Computed values

Within DFT (r2SCAN), NaLi$_{4}$Sc$_{6}$Cr$_{3}$O$_{6}$(CO$_{3}$)$_{10}$ (P-1, triclinic) is found to have a G-modulus of 39 GPa and a modulus of elasticity in tension of 98 GPa.
Within DFT (r2SCAN), Mn4CoIr3 (P63/mmc) is found to have a G-modulus of 98 GPa and a modulus of elasticity in tension of 249 GPa.
Within DFT (r2SCAN), the manganese telluride Mn$_{3}$Te$_{4}$ (P-43m, cubic) is found to have a G-modulus of 6 GPa and a modulus of elasticity in tension of 16 GPa.
Within r2SCAN+U, the zirconium vanadium oxide ZrVO$_{3}$ (R-3, rhombohedral) is found to have a G-modulus of 66 GPa and a modulus of elasticity in tension of 175 GPa.
Within DFT (r2SCAN), the titanium gallium boride Ti$_{2}$GaB$_{2}$ (P-6m2, hexagonal) is found to have a G-modulus of 138.8 GPa and a modulus of elasticity in tension of 327 GPa.
SmTc3B2 (P6/mmm) was studied in DFT (r2SCAN), where its G-modulus equals 70 GPa and its modulus of elasticity in tension equals 187 GPa.
Within DFT (r2SCAN), BaIn$_{2}$Ge$_{6}$As$_{2}$ (P6$_{3}$/mmc, hexagonal) is found to have a G-modulus of 40 GPa and a modulus of elasticity in tension of 97 GPa.
Pb11Mg18O40 (C2/m) was studied in DFT (r2SCAN), where its G-modulus equals 49 GPa and its modulus of elasticity in tension equals 130 GPa.
Within DFT (PBEsol), the copper nickel aluminum sulfide Cu$_{7}$NiAl$_{8}$S$_{16}$ (P-4m2, tetragonal) is found to have a G-modulus of 35 GPa and a modulus of elasticity in tension of 93 GPa.
Within DFT (r2SCAN), YTh2MnC3 (P4/mmm) is found to have a G-modulus of 70 GPa and a modulus of elasticity in tension of 176 GPa.
the rubidium barium niobium telluride RbBa$_{5}$Nb$_{2}$Te$_{10}$ (I422, tetragonal) was studied in DFT (r2SCAN), where its G-modulus equals 13 GPa and its modulus of elasticity in tension equals 34 GPa.
Within r2SCAN+rVV10, the gallium tin antimonide GaSn$_{4}$Sb (P6$_{3}$mc, hexagonal) is found to have a G-modulus of 27 GPa and a modulus of elasticity in tension of 68 GPa.
Ca$_{4}$Y$_{4}$Mn$_{2}$Fe$_{2}$GaZr$_{3}$O$_{24}$ (Cc, monoclinic) was studied in DFT (r2SCAN), where its G-modulus equals 88 GPa and its modulus of elasticity in tension equals 226 GPa.
the neodymium copper oxide Nd$_{2}$Cu$_{2}$O$_{5}$ (Pbam, orthorhombic) was studied in r2SCAN+U, where its G-modulus equals 63 GPa and its modulus of elasticity in tension equals 166 GPa.
Within DFT (r2SCAN), the potassium calcium aluminum fluoride KCaAl$_{2}$F$_{9}$ (C222$_{1}$, orthorhombic) is found to have a G-modulus of 34 GPa and a modulus of elasticity in tension of 84 GPa.
the sodium mercury zinc arsenide Na$_{2}$HgZnAs$_{2}$ (P2$_{1}$/m, monoclinic) was studied in r2SCAN+rVV10, where its G-modulus equals 24 GPa and its modulus of elasticity in tension equals 62 GPa.
the nickel palladium germanide NiPdGe (P-62m, hexagonal) was studied in DFT (r2SCAN), where its G-modulus equals 54 GPa and its modulus of elasticity in tension equals 146 GPa.
the titanium telluride Ti$_{2}$Te$_{3}$ (C2/m, monoclinic) was studied in r2SCAN+rVV10, where its G-modulus equals 36 GPa and its modulus of elasticity in tension equals 88 GPa.
Within DFT (r2SCAN), ScWB4 (Cmmm) is found to have a G-modulus of 191 GPa and a modulus of elasticity in tension of 451 GPa.
Within r2SCAN+U, copper(II) gallate (Imma, orthorhombic) is found to have a G-modulus of 69 GPa and a modulus of elasticity in tension of 185 GPa.
Y$_{3}$ZrCr$_{6}$Mn$_{2}$Al$_{6}$C$_{6}$ (Cm, monoclinic) was studied in DFT (r2SCAN), where its G-modulus equals 104 GPa and its modulus of elasticity in tension equals 244 GPa.
Within DFT (r2SCAN), YFeO3 (R3m) is found to have a G-modulus of 64 GPa and a modulus of elasticity in tension of 170 GPa.
Within DFT (r2SCAN), chalcopyrite magnesium silicon arsenide is found to have a G-modulus of 32 GPa and a modulus of elasticity in tension of 83 GPa.
Pb2Ni2O7 (Fd-3m) was studied in DFT (r2SCAN), where its G-modulus equals 50 GPa and its modulus of elasticity in tension equals 137 GPa.